DFT results

[GGA-PBEsol] Ta₂SbO₇F (space group Cmmm): formation energy from the elements = -2.52 eV per atom
[MACE-MPA-0 (machine-learned potential)] calcium metagermanate perovskite (space group Pnma), point defect Pt_{Ca}, 1 out of 8: substitution energy E_sub = 8.49 eV
[N12] Sc7Co2Se2 (space group Imm2), Bi substituting for Sc (next to 3 Se), 1 in 21: density of electronic states g(E) within roughly 0.4 eV on either side of the Fermi level = 0.865 states/eV per atom
[MACE-MPA-0 (machine-learned potential)] SnAgScS₄ (space group Imma), point defect V_{Ag}×, 28-atom supercell, referenced to the pure elements: formation enthalpy = 1.05 eV
[HSE] GaAl2PSb2 (space group Cm) (remark: doubtful: the k-points may have missed a band edge, or a crossing of bands): calculated largest gap near EF = 1.257 eV, calculated HOMO-LUMO gap = 1.257 eV
[HSE] CaLa2O4 (space group Fd-3m): a = 10.13 Å
[r²SCAN+rVV10] SrMnF6 (space group R-3m), (11-20) surface, 7.1 Å film: E_vac − E_VBM = 9.16 eV
[PBEsol+DMFT] RhBa₂H₅ (space group I4mm): largest long-lived d-shell local moment in the paramagnetic state = 0.018 μB, maximum equal-time d-shell moment = 1.022 μB
[GGA-PBEsol] Hf2Ga5 (space group P4/mbm), (100) surface, 14.0 Å film: E_vac − EF = 4.01 eV
[r²SCAN] Co₃Ru₆Mo (space group P3m1): density of electronic states g(E) within roughly 0.4 eV on either side of the Fermi level = 0.922 states/eV per atom, DOS spin polarization near EF = -20.40 %, largest on-site spin moment = 1.940 μB
[GGA-PBEsol] MgCa₂Li₄Si₂N₆ (space group C2/m), point defect In_{Si}, 1 out of 4 (remark: doubtful: the moment doesn't fit the electron count, so bands are partly filled on this k-mesh): total spin moment per cell = 0.564 μB, largest on-site spin moment = 0.067 μB
[BEEF-vdW] In₃Ru, (100)-oriented film, approximately 7 Å thick, with Ga on the outermost In sites: density of electronic states g(E) within roughly 0.2 eV on either side of the Fermi level = 0.345 states/eV per atom